Calculated properties

optB88-vdW//rev-vdW-DF2 gives Ir(EtCp)(cod) adsorbed on Ir(111) precovered with 0.6 (EtCp) per nm² (1.61 nm² cell, cod: 1,5-cyclooctadiene) (remark: the same calculation in rev-vdW-DF2 missed its lab check on clean surfaces; it binds differently on the clean surface) a change in adsorption energy relative to the clean surface (positive = weaker binding) of -0.03 eV.
optB88-vdW//rev-vdW-DF2 gives H2 adsorbed on Ru(0001) precovered with 1.3 dmbd per nm² (1.59 nm² cell, dmbd: 2,3-dimethylbutadiene) (remark: the same calculation in rev-vdW-DF2 missed its lab check on clean surfaces; it may split as it lands; the clean surface's cell may differ in width) a change in adsorption energy relative to the clean surface (positive = weaker binding) of 0.05 eV.
r²SCAN+rVV10//rev-vdW-DF2 predicts that SiH3SiH2 adsorbed on Mo(110) precovered with 1.7 (CH3)3CN per nm² (1.75 nm² cell) (remark: the same calculation in rev-vdW-DF2 missed its lab check on clean surfaces; the clean surface's cell may differ in width) has a change in adsorption energy relative to the clean surface (positive = weaker binding) of -0.13 eV.
optB88-vdW//rev-vdW-DF2 gives Rh(CH2CHCH2)2 on Rh(111) with 5.7 preadsorbed CO per nm² (cell cross-section 1.57 nm^2) (remark: the same calculation in rev-vdW-DF2 missed its lab check on clean surfaces; the clean surface's cell may differ in width) a change in adsorption energy relative to the clean surface (positive = weaker binding) of -0.26 eV.
optB88-vdW//rev-vdW-DF2 gives Ni(CO)4_ad on the NiAl(110) facet terminated by both Al and Ni and already bearing C2H5 at a surface density of 4.3 nm⁻² (cell cross-section 0.94 nm^2) (remark: the same calculation in rev-vdW-DF2 missed its lab check on clean surfaces; it binds differently on the clean surface) a change in adsorption energy relative to the clean surface (positive = weaker binding) of 0.26 eV.
RPBE//rev-vdW-DF2 gives Al(dmap) adsorbed on Al-terminated θ-CuAl2(001) precovered with 2.7 dmap per nm² (1.83 nm² cell, dmap: 1-dimethylamino-2-propoxide) (remark: the same calculation in rev-vdW-DF2 missed its lab check on clean surfaces; the surface itself rearranges; the search may have missed a lower arrangement of the layer; the clean surface's cell may differ in width; it binds differently on the clean surface) a change in adsorption energy relative to the clean surface (positive = weaker binding) of 1.75 eV.
rev-vdW-DF2 gives Co(CO)3 adsorbed on the Si-terminated CoSi2(111) surface precovered with 16.1 Si atoms/nm² (cell cross-section 1.12 nm^2) (remark: this method missed its lab check on clean surfaces; an adsorbed state may be short-lived) a change in adsorption energy relative to the clean surface (positive = weaker binding) of 0.72 eV.